Simulation summary

ordered PtGe₀.₅Si₀.₅ in Pmn2₁, (100) face, 5.4-Å-thick slab by PBEsol => mean NN distance 2.404 Å, extent of the slab's atomic coordinates along the surface normal 3.793 Å, minimum distance between any two atoms 2.363 Å
Ga2AlAs2Sb in P3m1, (11-20) surface, 4.1 Å film by r2SCAN => mean NN distance 2.431 Å, extent of the slab's atomic coordinates along the surface normal 2.934 Å, minimum distance between any two atoms 2.389 Å
hafnium(IV) selenide in P6₃/mmc, two-dimensional crystal, 3-layer-thick film by PBE+D3(BJ) => mean NN distance 2.691 Å, vertical distance between the top and bottom atoms 16.22 Å, average spacing between adjacent layers 6.428 Å
vanadium hemicarbide in P3̄m1, (101̄0) face, 5.0-Å-thick slab by PBEsol => mean NN distance 1.959 Å, extent of the slab's atomic coordinates along the surface normal 3.587 Å, minimum distance between any two atoms 1.933 Å
CuAgCs₂O₂ in C2/m, (010) face, 11.8-Å-thick slab by PBE => mean NN distance 2.234 Å, extent of the slab's atomic coordinates along the surface normal 8.951 Å, minimum distance between any two atoms 1.829 Å
Ge₃C in P6̄m2, (112̄0) face, 9.0-Å-thick slab by PBEsol => mean NN distance 2.094 Å, extent of the slab's atomic coordinates along the surface normal 8.831 Å, minimum distance between any two atoms 1.354 Å
GeIn₂Te₄ in R3m, two-dimensional crystal, 1 monolayer by r2SCAN+rVV10 => mean NN distance 2.887 Å, vertical distance between the top and bottom atoms 10.59 Å, a-axis lattice constant 4.193 Å
TlF-I in P4/nmm, sheet, 2 layers by rev-vdW-DF2 => mean NN distance 2.468 Å, vertical distance between the top and bottom atoms 9.381 Å, average spacing between adjacent layers 6.216 Å